Computed values

Task: estimate the DFT-PBEsol result for CuRuCaSi₂(100) (I4̄m2, No. 119) (8.0 Å slab).
Answer: DOS near E_F (about ±0.2 eV) 0.629 states/eV per atom

Task: estimate the DFT-r2SCAN result for the (110) surface of V5CoPt4 (P4/mmm) (5.6 Å film).
Answer: DOS near E_F (about ±0.2 eV) 1.067 states/eV per atom

Task: estimate the WC result for the (100) surface of CaPd2PAs (I4mm) (8.4 Å film).
Answer: DOS near E_F (about ±0.2 eV) 0.392 states/eV per atom

Q: What does DFT-r2SCAN give for the (101) surface of Sc4Co (I4/m) (5.9 Å film)?
A: The DOS near E_F (about ±0.2 eV) is 1.216 states/eV per atom.

Q: What does DFT-HSE06 give for a (110) thin film of In₂Pd₃Sb (thickness t ≈ 12 Å (ordered-cell indices), Ga substitution at the outermost In sites)?
A: The DOS near E_F (about ±0.2 eV) is 0.377 states/eV per atom.

Task: estimate the DFT-HSE06 result for Y2PdAuAl4 (Amm2).
Answer: DOS near E_F (about ±0.2 eV) 0.201 states/eV per atom

Task: estimate the DFT (LDA) result for AuPd₂Ca₃(110) (P4/mmm, No. 123) (9.9 Å slab) (remark: doubtful).
Answer: DOS near E_F (about ±0.2 eV) 0.328 states/eV per atom

Task: estimate the DFT-r2SCAN result for Y4CS3 (I4/mmm).
Answer: DOS near E_F (about ±0.2 eV) 0.294 states/eV per atom

Task: estimate the r2SCAN+SOC result for Pt₂MgSi₂(100) (C2/m, No. 12) (9.9 Å slab).
Answer: DOS near E_F (about ±0.2 eV) 0.264 states/eV per atom

Task: estimate the AM05 result for Pt₅Ti(100) (Cmmm, No. 65) (7.7 Å slab).
Answer: DOS near E_F (about ±0.2 eV) 0.844 states/eV per atom

Q: What does DFT-HSE06 give for the (101) surface of La2Cu2Ga (P4/mbm) (7.0 Å film)?
A: The DOS near E_F (about ±0.2 eV) is 0.561 states/eV per atom.

Task: estimate the DFT-r2SCAN result for CaBa₅(010) (Amm2, No. 38) (6.4 Å slab) (remark: doubtful: the cells may differ in a second way, such as a distortion that only some of them made, so their differences needn't come from the stated change).
Answer: DOS near E_F (about ±0.2 eV) 1.699 states/eV per atom

Task: estimate the DFT-PBEsol result for a (100) film of ZrCoPt2 (about 8 Å thick ({110} on the underlying tetragonal axes), with Ni for the outermost Co).
Answer: DOS near E_F (about ±0.2 eV) 0.964 states/eV per atom, spin polarization near the Fermi level -31.59 % and max. atomic spin moment m_s 1.018 Bohr magnetons

Q: What does vdW-DF-C09 give for a (001) film of Fe2Co (about 12 Å thick ({110} on the underlying cubic axes), with Mn for the outermost Fe)?
A: The DOS near E_F (about ±0.2 eV) is 1.498 states/eV per atom, the spin polarization near the Fermi level is 13.33 % and the max. atomic spin moment m_s is 2.409 Bohr magnetons.

Q: What does r2SCAN+SOC give for Zr2TiGe2 (P4/mbm)?
A: The DOS near E_F (about ±0.2 eV) is 0.896 states/eV per atom.

Q: What does HISS give for InCu(100) (I4/m, No. 87) (14.1 Å slab)?
A: The DOS near E_F (about ±0.2 eV) is 0.326 states/eV per atom.